| Compound | System | Theory | Remark | Shortest donor-H-to-acceptor distance in O-H···O hydrogen bonds from the surface [Å] | Maximum change in O–H bond length upon adsorption [Å] |
|---|---|---|---|---|---|
| H2O adsorbed on α-cristobalite SiO2(101) with 2.4 × 10¹⁴ OSiMe3 and 2.4 × 10¹⁴ OH per cm² | coverage 0.61 per nm², intact | r2SCAN+rVV10 | one of several forms of this termination | 1.66 | 0.013 |